Calculated properties

Calculations on In- and Ta-codoped o-ZrO$_2$ (Pca2₁), In at 12.5% and Ta at 12.5% of the cation sublattice (zero pressure, single Zr$_{24}$In$_4$Ta$_4$O$_{64}$ SQS realization, uniform (no nucleation or domain walls) switching through the tetragonal phase) with r2SCAN meta-GGA (remark: not checked against measurements) yield a ferroelectric switching barrier of 50.6 meV per formula unit, an energy difference between the reversed and initial states at fixed dopant positions of 0.1 meV per formula unit and a spontaneous polarization P$_s$ (half the switched charge along c) of 49.7 μC cm⁻².
With HSE06 on r²SCAN+rVV10 geometries, we obtain for wurtzite AlN with Ti on 4.17% of the cation sites and C on 4.17% of the anion sites (0 GPa, one Al$_{46}$Ti$_2$C$_2$N$_{46}$ quasirandom supercell, lowest of the unconstrained ferroelectric switching paths found, 48 formula units) (remark: not checked against measurements) a ferroelectric switching barrier of 87.7 meV per formula unit.
With DFT-LDA, we obtain for polar orthorhombic (Pca21) Hf$_{0.5}$Zr$_{0.5}$O$_2$ with La on 6.25% of the cation sites and compensating vacancies on 1.56% of the O sites ((001) film, in-plane biaxial strain -1%, a single quasi-random Hf$_{15}$Zr$_{15}$La$_2$O$_{63}$ configuration, best (lowest) unconstrained path found for reversing P in 32 f.u.) (remark: not checked against measurements) a ferroelectric switching barrier of 34.7 meV per formula unit.
With HSE06 on r²SCAN+rVV10 geometries, we obtain for polar orthorhombic (Pca21) Hf$_{0.5}$Zr$_{0.5}$O$_2$ with Bi on 18.8% of the cation sites and compensating vacancies on 4.69% of the O sites (0 GPa, one Hf$_{13}$Zr$_{13}$Bi$_6$O$_{61}$ quasirandom supercell, lowest of the unconstrained ferroelectric switching paths found, 32 formula units) (remark: not checked against measurements) a ferroelectric switching barrier of 40.5 meV per formula unit.
Calculations on wurtzite ZnO doped with 50% Mg on the cation sites ((0001) film, in-plane biaxial strain +2%, a single quasi-random Zn$_{24}$Mg$_{24}$O$_{48}$ configuration, best (lowest) unconstrained path found for reversing P in 48 f.u.) with DFT (PBEsol) (remark: not checked against measurements) yield a ferroelectric switching barrier of 45.9 meV per formula unit.
With DFT (PBEsol), we obtain for o-ZrO$_2$ (Pca2₁, polar) with 3.12% of O sites vacant and uncompensated (tetragonal-phase-mediated homogeneous ferroelectric switching, Zr$_{32}$O$_{62}$ supercell, zero external stress) (remark: not checked against measurements) a ferroelectric switching barrier of 44.3 meV per formula unit, an energy difference between the reversed and initial states at fixed dopant positions of 0.2 meV per formula unit and a spontaneous polarization P$_s$ (half the switched charge along c) of 56.8 μC cm⁻².
Calculations on ZrO$_2$ (Pca2₁) ((111) film, 0% biaxial strain, homogeneous switching via the tetragonal phase) with HSE06 on r²SCAN+rVV10 geometries (remark: not checked against measurements) yield a ferroelectric switching barrier of 41.2 meV per formula unit.
With r2SCAN meta-GGA, we obtain for polar orthorhombic (Pca21) Hf0.5Zr0.5O2 with Ca on 3.12% of the cation sites and compensating vacancies on 1.56% of the O sites ((001) film at -1% biaxial strain, one quasi-random Zr16Hf15CaO63 cell, uniform polarization reversal through the tetragonal structure) (remark: not checked against measurements) a ferroelectric switching barrier of 50.4 meV per formula unit, an energy difference between the reversed and initial states at fixed dopant positions of 18.6 meV per formula unit and a spontaneous polarization P$_s$ (half the switched charge along c) of 50.3 μC cm⁻².
With HSE06 on r²SCAN+rVV10 geometries, we obtain for polar orthorhombic (Pca21) ZrO2 with Sn on 25% of the cation sites (stress-free, one quasi-random Zr24Sn8O64 cell, uniform polarization reversal with oxygen crossing the cation planes, through Pbcm) (remark: not checked against measurements) a ferroelectric switching barrier of 184.1 meV per formula unit.
With r²SCAN+rVV10, we obtain for wurtzite AlN doped with 4.17% Sc on the cation sites (σ = 0, Al$_{46}$Sc$_2$N$_{48}$ SQS (one configuration), homogeneous P reversal, wurtzite → h-BN-like → inverted wurtzite) (remark: not checked against measurements) a ferroelectric switching barrier of 205.0 meV per formula unit and an energy difference between the reversed and initial states at fixed dopant positions of 0.0 meV per formula unit.
With r2SCAN meta-GGA, we obtain for Ti-doped polar orthorhombic Hf$_{0.5}$Zr$_{0.5}$O$_2$ (Pca2₁) with Ti on 6.25% of cation sites ((111) film, in-plane biaxial strain -1%, a single quasi-random Hf$_{15}$Zr$_{15}$Ti$_2$O$_{64}$ configuration, best (lowest) unconstrained path found for reversing P in 32 f.u.) (remark: not checked against measurements) a ferroelectric switching barrier of 38.0 meV per formula unit.
Calculations on wurtzite-structure GaN containing 16.7 at.% magnesium and 16.7 at.% zirconium relative to total cations (σ = 0, Ga$_{32}$Mg$_8$Zr$_8$N$_{48}$ SQS (one configuration), homogeneous P reversal, wurtzite → h-BN-like → inverted wurtzite) with r²SCAN+rVV10 (remark: not checked against measurements) yield a ferroelectric switching barrier of 229.6 meV per formula unit, an energy difference between the reversed and initial states at fixed dopant positions of -1.3 meV per formula unit and a spontaneous polarization P$_s$ (half the switched charge along c) of 118.8 μC cm⁻².
With HSE06 on r²SCAN+rVV10 geometries, we obtain for Hf$_{0.5}$Zr$_{0.5}$O$_2$ (Pca2₁) (biaxially strained (0%) (111) film, single Hf$_{16}$Zr$_{16}$O$_{64}$ SQS, coherent polarization reversal through the tetragonal structure) (remark: not checked against measurements) a ferroelectric switching barrier of 60.0 meV per formula unit.
Calculations on wurtzite GaN doped with 41.7% Y on the cation sites (σ = 0, Ga$_{28}$Y$_{20}$N$_{48}$ SQS (one configuration), homogeneous P reversal, wurtzite → h-BN-like → inverted wurtzite) with r²SCAN+rVV10 (remark: not checked against measurements) yield a ferroelectric switching barrier of 179.5 meV per formula unit and an energy difference between the reversed and initial states at fixed dopant positions of -9.3 meV per formula unit.
Calculations on ZrO$_2$ doped with 12.5% V (cation-site basis) in the polar orthorhombic Pca2_1 phase, with 3.12% cation vacancies (cation-site basis) as charge compensation (0 GPa, one Zr$_{27}$V$_4$O$_{64}$ quasirandom supercell, lowest of the unconstrained ferroelectric switching paths found, 32 formula units) with r²SCAN+rVV10 (remark: not checked against measurements) yield a ferroelectric switching barrier of 27.4 meV per formula unit.
With HSE06 on r²SCAN+rVV10 geometries, we obtain for In- and Nb-codoped o-ZrO$_2$ (Pca2₁), In at 6.25% and Nb at 6.25% of the cation sublattice (stress-free, one Zr$_{28}$In$_2$Nb$_2$O$_{64}$ SQS, homogeneous ferroelectric reversal, oxygen shifting across the cation planes via the Pbcm phase) (remark: not checked against measurements) a ferroelectric switching barrier of 155.1 meV per formula unit.
With r²SCAN+rVV10, we obtain for polar Pca21 ZrO$_2$ containing 6.25 Sr atoms per 100 cation sites and 3.12 compensating vacancies per 100 O sites (dopants successively filling adjacent cation sheets normal to [001]) (unclamped Zr$_{30}$Sr$_2$O$_{62}$ supercell, homogeneous polarization inversion that interconverts the polar and nonpolar layers) (remark: not checked against measurements) a ferroelectric switching barrier of 70.9 meV per formula unit, an energy difference between the reversed and initial states at fixed dopant positions of 55.9 meV per formula unit and a spontaneous polarization P$_s$ (half the switched charge along c) of 44.8 μC cm⁻².
With HSE06 on r²SCAN+rVV10 geometries, we obtain for Gd- and Nb-codoped o-ZrO$_2$ (Pca2₁), Gd at 12.5% and Nb at 12.5% of the cation sublattice (no applied stress, Zr$_{24}$Gd$_4$Nb$_4$O$_{64}$ quasirandom supercell (one configuration), homogeneous reversal via polar-spacer layer interchange) (remark: not checked against measurements) a ferroelectric switching barrier of 14.2 meV per formula unit.
Calculations on wurtzite Al0.75Sc0.25N with Ga on 16.7% of the cation sites ((0001) film at -3% biaxial strain, one quasi-random Al28Sc12Ga8N48 cell, uniform polarization reversal through the layered hexagonal structure) with r²SCAN+rVV10 (remark: not checked against measurements) yield a ferroelectric switching barrier of 572.1 meV per formula unit and an energy difference between the reversed and initial states at fixed dopant positions of 4.7 meV per formula unit.
Calculations on polar orthorhombic (Pca21) HfO$_2$ with Al on 6.25% of the cation sites and compensating vacancies on 1.56% of the O sites (no applied stress, Hf$_{30}$Al$_2$O$_{63}$ quasirandom supercell (one configuration), homogeneous reversal via polar-spacer layer interchange) with r2SCAN meta-GGA (remark: not checked against measurements; another path to the same state is lower) yield a ferroelectric switching barrier of 52.3 meV per formula unit.
With r2SCAN meta-GGA, we obtain for polar orthorhombic (Pca21) HfO$_2$ with Sr on 3.12% of the cation sites and compensating vacancies on 1.56% of the O sites ((001)-oriented film at -2% epitaxial strain, biaxial, one Hf$_{31}$SrO$_{63}$ special quasirandom structure, uniform switching through the Pbcm phase, oxygen ions passing through the cation planes) (remark: not checked against measurements) a ferroelectric switching barrier of 152.4 meV per formula unit, an energy difference between the reversed and initial states at fixed dopant positions of -0.1 meV per formula unit and a spontaneous polarization P$_s$ (half the switched charge along c) of 65.5 μC cm⁻².
With DFT-LDA, we obtain for wurtzite AlN doped with 8.33% B on the cation sites (0 GPa, one Al$_{44}$B$_4$N$_{48}$ quasirandom supercell, lowest of the unconstrained ferroelectric switching paths found, 48 formula units) (remark: not checked against measurements) a ferroelectric switching barrier of 87.0 meV per formula unit.
With r²SCAN+rVV10, we obtain for wurtzite ZnO doped with 25% Ca on the cation sites (0 GPa, one Zn$_{36}$Ca$_{12}$O$_{48}$ quasirandom supercell, lowest of the unconstrained ferroelectric switching paths found, 48 formula units) (remark: not checked against measurements) a ferroelectric switching barrier of 44.9 meV per formula unit.
Calculations on Ti-doped polar orthorhombic HfO$_2$ (Pca2₁) with Ti on 18.8% of cation sites (zero pressure, single Hf$_{26}$Ti$_6$O$_{64}$ SQS realization, uniform (no nucleation or domain walls) switching through the tetragonal phase) with r2SCAN meta-GGA (remark: not checked against measurements; the tetragonal structure is distorted) yield a ferroelectric switching barrier of 51.5 meV per formula unit, an energy difference between the reversed and initial states at fixed dopant positions of -1.6 meV per formula unit and a spontaneous polarization P$_s$ (half the switched charge along c) of 47.5 μC cm⁻².
Calculations on wurtzite GaN with Y on 8.33% of the cation sites ((0001) film at -3% biaxial strain, one quasi-random Ga44Y4N48 cell, lowest unconstrained path found for polarization reversal in 48 formula units) with DFT (PBEsol) (remark: not checked against measurements) yield a ferroelectric switching barrier of 102.5 meV per formula unit.
Calculations on polar orthorhombic (Pca21) ZrO$_2$ with Mg on 3.12% of the cation sites and compensating vacancies on 1.56% of the O sites ((001)-oriented film at +3% epitaxial strain, biaxial, one Zr$_{31}$MgO$_{63}$ special quasirandom structure, uniform switching through the Pbcm phase, oxygen ions passing through the cation planes) with DFT-LDA (remark: not checked against measurements) yield a ferroelectric switching barrier of 124.6 meV per formula unit, an energy difference between the reversed and initial states at fixed dopant positions of 0.0 meV per formula unit and a spontaneous polarization P$_s$ (half the switched charge along c) of 68.6 μC cm⁻².
With HSE06 on r²SCAN+rVV10 geometries, we obtain for wurtzite-structure AlN containing 8.33 at.% calcium and 8.33 at.% silicon relative to total cations ((0001)-oriented film at +3% epitaxial strain, biaxial, one Al$_{40}$Ca$_4$Si$_4$N$_{48}$ special quasirandom structure, uniform switching through the hexagonal layered (h-BN-type) phase) (remark: not checked against measurements) a ferroelectric switching barrier of 252.5 meV per formula unit.
With HSE06 on r²SCAN+rVV10 geometries, we obtain for wurtzite GaN with Gd on 4.17% of the cation sites (stress-free, one quasi-random Ga46Gd2N48 cell, lowest unconstrained path found for polarization reversal in 48 formula units) (remark: not checked against measurements) a ferroelectric switching barrier of 100.8 meV per formula unit.
Calculations on wurtzite-structure GaN containing 4.17 at.% magnesium and 4.17 at.% zirconium relative to total cations (0 GPa, one Ga$_{44}$Mg$_2$Zr$_2$N$_{48}$ quasirandom supercell, lowest of the unconstrained ferroelectric switching paths found, 48 formula units) with HSE06 on r²SCAN+rVV10 geometries (remark: not checked against measurements) yield a ferroelectric switching barrier of 104.4 meV per formula unit.
With r2SCAN meta-GGA, we obtain for polar orthorhombic (Pca21) HfO2 with Ca on 6.25% of the cation sites and Mo on 6.25% of the cation sites (stress-free, one quasi-random Hf28Ca2Mo2O64 cell, uniform polarization reversal with the polar and spacer layers swapping roles) (remark: not checked against measurements; another path to the same state is lower) a ferroelectric switching barrier of 37.8 meV per formula unit.
With r²SCAN+rVV10, we obtain for Ge-doped polar orthorhombic ZrO$_2$ (Pca2₁) with Ge on 6.25% of cation sites (-1% biaxially strained (111) film, disorder represented by a single Zr$_{30}$Ge$_2$O$_{64}$ SQS, concerted polarization flip, polar and spacer layers exchanging roles) (remark: not checked against measurements) a ferroelectric switching barrier of 13.9 meV per formula unit, an energy difference between the reversed and initial states at fixed dopant positions of 0.0 meV per formula unit, a spontaneous polarization P$_s$ (half the switched charge along c) of 45.4 μC cm⁻² and a spontaneous polarisation normal to the film surface, P$_s$,⊥ of 26.9 μC cm⁻².
Calculations on wurtzite AlN doped with 33.3% Sc on the cation sites ((0001)-oriented film at +2% epitaxial strain, biaxial, one Al$_{32}$Sc$_{16}$N$_{48}$ special quasirandom structure, uniform switching through the hexagonal layered (h-BN-type) phase) with DFT-LDA (remark: not checked against measurements) yield a ferroelectric switching barrier of 66.2 meV per formula unit and an energy difference between the reversed and initial states at fixed dopant positions of 1.4 meV per formula unit.